Calculated properties

crystal, symmetry, method, remark, top zone-centre optical mode [cm-1]
Ag2GeSSe2, Cmc2_1, DFT (PBEsol), without LO-TO splitting, 324
Au2Mg3Zn2, Cmmm, PET-MAD-S 1.6 (machine-learned potential), without LO-TO splitting, 290
Cl3FRb2V, Immm, DFT (PBEsol), not the ground state; without LO-TO splitting, 339
CHfZr, P3m1, SevenNet-l3i5 (machine-learned potential), without LO-TO splitting, 515